DFT results

[r²SCAN] LiNaNb2O6 (space group Pmm2): low-frequency dielectric constant = 55.9
[PET-OMat-S (machine-learned potential)] TaNbRh4Al6 (space group I4/mmm): volume per atom = 14.6 A^3/atom
[r²SCAN] Sc2Co (space group I4/mcm), in the unit cell of Nb2Co: electronic DOS in a window of about ±0.2 eV centered on the Fermi energy = 1.029 states/eV per atom
[HSE06] Pd5Ag (space group P4/mmm): electronic DOS in a window of about ±0.2 eV centered on the Fermi energy = 1.036 states/eV per atom
[r²SCAN] GdSnS (space group P4/nmm) (remark: without LO-TO splitting): highest-frequency Γ mode without LO–TO splitting = 336 cm-1
[MS1] Zr2MoB6 (space group P6/mmm): volume per atom = 9.7 A^3/atom
[MACE-MPA-0 (machine-learned potential)] In6AlP6Sb (space group R3m): elastic stiffness constant C44 = 22.19 GPa, ν_H = 0.326, Vickers hardness (empirical model) = 3.892 GPa, longitudinal sound velocity v_l (polycrystalline) = 4.697 km/s, polycrystalline shear wave velocity = 2.388 km/s, θ_D from elastic constants = 266.1 K
[PBEsol] B2 ScCu: electronic DOS in a window of about ±0.2 eV centered on the Fermi energy = 0.676 states/eV per atom, mean magnitude of the group velocity on the Fermi surface = 4.880 10⁵ m/s, isotropic shear modulus μ (Hill approximation) = 43.28 GPa, Hill-averaged Young's modulus = 113.2 GPa, elastic stiffness constant C11 = 140.4 GPa, elastic stiffness constant C12 = 76.40 GPa
[PBEsol] MgHfPd2 (space group Fm-3m), +2% isotropic strain within the (111) plane: electronic DOS in a window of about ±0.2 eV centered on the Fermi energy = 0.577 states/eV per atom, mean magnitude of the group velocity on the Fermi surface = 5.996 10⁵ m/s, E_strain = 9.131 meV/atom, ⟨σ_∥⟩ (tension positive) = 4.330 GPa
[HSE06] HfZrSi2O8 (space group I-4): theoretical minimum direct band gap = 6.313 eV
[HSE06] Ga2Al4N3As3 (space group P3m1): theoretical E_g = 0.00 eV
[HISS+SOC] CdSiN2 (space group I-42d), at a pressure of 10 GPa: theoretical minimum direct band gap = 4.683 eV
[SCAN+rVV10] TiSnPtSe6 (space group P312): theoretical E_g = 0.31 eV
[r2SCAN+rVV10] SrNiTeO6 (space group P312), +1.2% isotropic strain within the (0001) plane: volume per atom = 13.2 A^3/atom
[MACE-MPA-0 (machine-learned potential)] PdSi2P3 (space group Imm2) (remark: without LO-TO splitting): highest-frequency Γ mode without LO–TO splitting = 408 cm-1
[DD-RSH-CAM] Ba2HfZrO6 (space group P4/mmm), -2.4% isotropic strain within the (001) plane: theoretical E_g = 5.93 eV
[CHGNet 0.3.0 (machine-learned potential)] WMoSn (space group I4/mmm), -1% isotropic strain within the (001) plane (remark: doubtful: it relaxed to a cell whose proportions differ from the given one's by over 8%): volume per atom = 19.7 A^3/atom
[r2SCAN+D3(BJ)] Bi3InS6 (space group R3m), +4.5% isotropic strain within the (0001) plane: out-of-plane strain ε_⊥ for the (0001) orientation = -4.820 %
[HSE06+D3(BJ)] SbNS2F6 (space group C2/m): theoretical minimum direct band gap = 3.521 eV
[PBEsol] InSn (space group P4/mmm), at a pressure of 1 GPa: length of lattice vector a = 3.164 Å, cell length c = 5.118 Å, ρ = 7.569 g/cm^3, average nearest-neighbor distance = 3.164 Å, shortest Sn–neighbor distance in the first coordination shell = 3.164 Å, distance from Sn to its farthest first-shell neighbor = 3.399 Å
[rVV10] NiFBr (space group P21/m): theoretical E_g = 0.68 eV
[r²SCAN] CuSc2CrO6 (space group C2/m): electronic DOS in a window of about ±0.4 eV centered on the Fermi energy = 0.161 states/eV per atom, spin polarisation near the Fermi level = 99.57 %, largest normal-mode wavenumber at the simulation cell's Brillouin-zone center = 683.4 cm-1, max. atomic spin moment m_s = 1.824 μ_B
[MACE-MPA-0 (machine-learned potential)] KNaMg2As2 (space group P4mm): lowest Γ-point phonon frequency excluding acoustic modes (imaginary reported as negative) = 85.63 cm-1
[HSE12] rhombohedral Bi (space group R-3m), +1.6% biaxial strain in the (11-20) plane, other dimensions held (remark: without LO-TO splitting): highest-frequency Γ mode without LO–TO splitting = 121 cm-1; vs experimental value: unstrained Bi (rhombohedral, R-3m): highest zone-centre phonon = 100 cm⁻¹ (inelastic neutron scattering)